1. O₂Ge≡Ge• centre near the GeO2/Ge(001) interface, model 2, 1.1 Å into the amorphous GeO2 from interface 1, total charge 0, reaction: Ge-H + HF → Ge-F + H2: r²SCAN (remark: one path at one site in one model; not checked against measurements) initial-state energy relative to the isolated neutral passivated site and gas-phase HF -0.30 eV, transition-state energy relative to the isolated neutral passivated site and gas-phase HF 1.27 eV, energy of the final configuration relative to an isolated uncharged passivated centre and one HF molecule in vacuum 0.02 eV, total-energy change from separated reactants to separated products -0.54 eV
2. a Si dangling bond (backed by two Si and one O) near the interface of HfO2 on Si(001), 0.4 Å into the Si from interface 1, the upper (001) face of Si against HfO2, total charge 0, reaction: Si-H + HF → Si-F + H2: HISS (remark: one path at one site in one model; not checked against measurements) initial-state energy relative to the isolated neutral passivated site and gas-phase HF 0.24 eV, transition-state energy relative to the isolated neutral passivated site and gas-phase HF 1.02 eV, energy of the final configuration relative to an isolated uncharged passivated centre and one HF molecule in vacuum -0.84 eV, total-energy change from separated reactants to separated products -1.12 eV
3. SiO2 on biaxially strained Si0.75Ge0.25(110) (in-plane lattice constant of Si), Si dangling bond (backed by three Si, a centre of the Pb family) near the interface, 0.7 Å into the Si0.75Ge0.25 from interface 2, total charge 0, reaction: Si-H + HF → Si-F + H2: r²SCAN+rVV10 (remark: one path at one site in one model; an end point may not be fully relaxed; not checked against measurements) initial-state energy relative to the isolated neutral passivated site and gas-phase HF 0.32 eV, transition-state energy relative to the isolated neutral passivated site and gas-phase HF 1.63 eV, total-energy change from separated reactants to separated products -0.86 eV